First-principles data

## rhombohedral Ba1 Cu2 Rh1 (R3m)
PBEsol results
remark: doubtful: the average over energy may be far from the value at the Fermi level itself, and can even change the other way
DOS within ~0.4 eV of EF: 0.576 states/eV per atom

## CuInGe2O6 (R3), Al substituting for Ge (site 1 of 2), 1 in 8
PBEsol results
DOS within ~0.4 eV of EF: 0.659 states/eV per atom

## rhombohedral N7 Ti5 Zr2 (R-3m), lead replacing titanium (site 3 of 3), 6.67% Pb-doped
r²SCAN+SOC results
DOS within ~0.4 eV of EF: 0.410 states/eV per atom

## triclinic Pd8 Pt2 Sn1 (P-1), neutral palladium vacancy (site 1 of 4), supercell of 33 atoms
SOGGA11 results
DOS within ~0.4 eV of EF: 1.144 states/eV per atom

## cubic Ti2C, barium replacing titanium, 3.12% Ba-doped
r2SCAN results
DOS within ~0.4 eV of EF: 0.526 states/eV per atom

## rhombohedral Co4 Cu1 Ti3 (R-3m), iron replacing cobalt (next to 6 Co, 3 Cu and 5 Ti), substituted fraction x = 1/16
vdW-DF3-opt2 results
DOS within ~0.4 eV of EF: 0.748 states/eV per atom

## tetragonal Au1 Cu3 (I4/mmm)
HSE06 results
DOS within ~0.4 eV of EF: 0.236 states/eV per atom

## tetragonal Mg1 Pd12 Zr3 (P4/mmm)
MS1 results
DOS within ~0.4 eV of EF: 0.436 states/eV per atom

## monoclinic Fe13 Si2 (C2/m)
HSE06 results
DOS within ~0.4 eV of EF: 0.320 states/eV per atom
spin polarisation in the vicinity of the Fermi level: -25.46 %
highest spin magnetic moment among all atomic sites: 2.918 μ_B

## W2MnB2 (P4/mbm)
PBEsol results
remark: not the ground state
DOS within ~0.4 eV of EF: 0.539 states/eV per atom
spin polarisation in the vicinity of the Fermi level: 17.56 %
highest spin magnetic moment among all atomic sites: 1.748 μ_B

## rhombohedral C5 Mo1 Ti2 Zr2 (R3m), neutral carbon vacancy (site 5 of 5), supercell of 40 atoms
HSEsol results
remark: doubtful: the average over energy may be far from the value at the Fermi level itself, and can even change the other way
DOS within ~0.4 eV of EF: 0.192 states/eV per atom

## orthorhombic C1 Ge1 Si6 (Pmm2), neutral silicon vacancy (site 4 of 6), supercell of 32 atoms
SCAN results
DOS within ~0.4 eV of EF: 0.107 states/eV per atom

## tetragonal In1 Ni6 Sb1 (P4/mmm), neutral antimony-on-nickel antisite (next to 8 Ni and 4 Sb), supercell of 32 atoms
OFR2 results
remark: doubtful: the average over energy may be far from the value at the Fermi level itself, and can even change the other way
DOS within ~0.4 eV of EF: 0.669 states/eV per atom

## Ti3Ga2O (P4132), Hg substituting for Ga, 1 in 8
vdW-DF2 results
DOS within ~0.4 eV of EF: 0.571 states/eV per atom

## tetragonal Mg1 Pt1 Rh2 (P4/mmm), palladium replacing rhodium, substituted fraction x = 1/16
PBEsol results
DOS within ~0.4 eV of EF: 0.858 states/eV per atom

## Pd2Si (P4/nmm), Al substituting for Si, 1 in 8
vdW-DF2 results
DOS within ~0.4 eV of EF: 0.162 states/eV per atom

## Bi2Te3-type In2Te3, calcium replacing indium, substituted fraction x = 1/14
r²SCAN-L results
remark: doubtful: the cells may differ in a second way, such as a distortion that only some of them made, so their differences needn't come from the stated change
DOS within ~0.4 eV of EF: 0.404 states/eV per atom

## Sc3Ag3InSe8 (R-3m)
r²SCAN+D3(BJ)-ATM results
DOS within ~0.4 eV of EF: 0.418 states/eV per atom

## cubic Rh3 V1 (Pm-3m), tungsten replacing vanadium, substituted fraction x = 1/8
PBEsol results
DOS within ~0.4 eV of EF: 0.728 states/eV per atom

## trigonal C1 Mg2 N1 Zr4 (P-3m1), neutral nitrogen vacancy, supercell of 32 atoms
LDA results
DOS within ~0.4 eV of EF: 0.696 states/eV per atom

## BaNi2Sn2O7 (I4/mmm)
r2SCAN results
remark: not the ground state
DOS within ~0.4 eV of EF: 0.002 states/eV per atom
highest spin magnetic moment among all atomic sites: 1.685 μ_B

## monoclinic ordered PtTe0.75Se1.25 (Pm)
MS1 results
DOS within ~0.4 eV of EF: 0.353 states/eV per atom

## tetragonal Ba1 N1 Pd1 (P42/mmc), neutral nitrogen vacancy, supercell of 24 atoms
HSE06 results
DOS within ~0.4 eV of EF: 0.387 states/eV per atom

## fluorite-type PtAl2, cobalt replacing platinum, substituted fraction x = 1/8
PBEsol results
DOS within ~0.4 eV of EF: 0.429 states/eV per atom